{"compound": "orthorhombic ordered Ta0.5Nb0.5Mo", "space_group": "Pmmm", "system": "(010) biaxial strain, ε = -1%", "method": "HSE06", "density of states within about 0.2 eV of the Fermi level [states/eV per atom]": 0.602, "mean Fermi velocity [10⁵ m/s]": 7.277, "energy relative to the unstrained cell [meV/atom]": 2.634, "mean in-plane stress, positive in tension [GPa]": -2.947}
{"compound": "orthorhombic Ti2BiSb3", "space_group": "Fmm2", "system": "(001) biaxial strain, ε = +0.5%", "method": "GAM", "volume [Å³/atom]": 22.2}
{"compound": "tetragonal Fr2AsOF5", "space_group": "I4mm", "system": "-1.6% [110] uniaxial strain", "method": "LDA", "electron effective mass [m_e]": 0.64}
{"compound": "cristobalite-type germanium(IV) oxide", "space_group": "P4_12_12", "system": "-0.8% [110] uniaxial strain", "method": "HSE06", "electron effective mass [m_e]": 0.44}
{"compound": "CSe2", "space_group": "P63/mmc", "method": "vdW-DF2", "volume [Å³/atom]": 19.6}
{"compound": "gamma-MgH2", "space_group": "Pbcn", "system": "+0.8% uniaxial strain along [010]", "method": "HSE06", "longest distance from H to its first shell of neighbours [Å]": 1.995, "mean transverse strain [%]": -0.176}
{"compound": "orthorhombic ThSF2", "space_group": "Pmmn", "method": "SCAN", "volume [Å³/atom]": 16.1}
{"compound": "Ge3NbO8", "space_group": "Cmmm", "system": "on the lattice of Hf3NbO8", "method": "LDA", "calculated band gap [eV]": 0.00}
{"compound": "Hf3Ti2Se9Te", "space_group": "P3m1", "system": "at 4.5 GPa", "method": "HSE06", "calculated band gap [eV]": 0.00}
{"compound": "monoclinic AlAsS2", "space_group": "P2/c", "system": "at a pressure of 6 GPa", "method": "HSE06", "calculated band gap [eV]": 0.00}
{"compound": "tetragonal Y2AsBi", "space_group": "P4/mmm", "method": "PBEsol", "formation energy [eV/atom]": -1.18}
{"compound": "Sc3CoPt2", "space_group": "P4/mmm", "system": "+1.5% biaxial strain in the (001) plane", "method": "PBEsol", "volume [Å³/atom]": 16.7}
{"compound": "tetragonal BaMg2LaCo", "space_group": "P4/mmm", "method": "LDA (VWN)", "density of states within about 0.2 eV of the Fermi level [states/eV per atom]": 0.771}
{"compound": "trigonal NiAuAgSn2", "space_group": "P3m1", "method": "PET-OMat-S (machine-learned potential)", "shear modulus (Hill average) [GPa]": 6.23, "Young's modulus (Hill average) [GPa]": 18.25, "elastic constant C11 [GPa]": 93.95, "elastic constant C12 [GPa]": 91.96, "elastic constant C13 [GPa]": 69.33, "elastic constant C33 [GPa]": 108.3}
{"compound": "Pd3Au2Al", "space_group": "Cmmm", "system": "-3% biaxial strain in the (001) plane", "method": "PBEsol", "calculated band gap [eV]": 0.00}
{"compound": "V8N", "space_group": "P42/mnm", "method": "PBEsol", "elastic constant C33 [GPa]": 354.4, "elastic constant C44 [GPa]": 57.69, "Poisson's ratio (Hill average)": 0.353, "longitudinal speed of sound in a polycrystal [km/s]": 6.984, "transverse speed of sound in a polycrystal [km/s]": 3.327, "elastic Debye temperature [K]": 485.0}
{"compound": "C5H5NO", "space_group": "P41212", "method": "r2SCAN+D3(BJ)", "remark": "doubtful", "electron effective mass [m_e]": 4.17}
{"compound": "orthorhombic C2HBr5", "space_group": "Pnma", "system": "at a pressure of 1.5 GPa", "method": "rVV10", "volume [Å³/atom]": 22.6}
{"compound": "trigonal CsLaCdCl6", "space_group": "P312", "method": "r2SCAN", "volume [Å³/atom]": 37.1}
{"compound": "tetragonal ZrNiAuSi2", "space_group": "I-4m2", "method": "PBEsol", "formation energy [eV/atom]": -0.61}
{"compound": "MnPt2Al", "space_group": "Cmmm", "system": "+3% biaxial strain in the (010) plane, other dimensions held", "method": "rVV10", "remark": "not the ground state; doubtful", "magnetocrystalline anisotropy (positive for an easy axis) [meV/atom]": -0.296, "magnetocrystalline anisotropy per volume (positive for an easy axis) [MJ/m³]": -2.965}
{"compound": "Cd2SSe", "space_group": "P3m1", "system": "+1.12% shear strain between [11-20] and [1-100]", "method": "HSE06@PBE", "calculated band gap [eV]": 1.48}
{"compound": "α-elemental nitrogen", "space_group": "Pa-3", "system": "applied [001]–[110] shear of +1.5%", "method": "rev-vdW-DF2", "energy relative to the unstrained cell [meV/atom]": 0.054, "shear stress [GPa]": 0.004}
{"compound": "hexagonal Y3CoAl3Si2", "space_group": "P-62m", "system": "applied [0001]–[1-100] shear of +4.5%", "method": "SevenNet-0 (machine-learned potential)", "energy relative to the unstrained cell [meV/atom]": 4.523, "shear stress [GPa]": 1.722}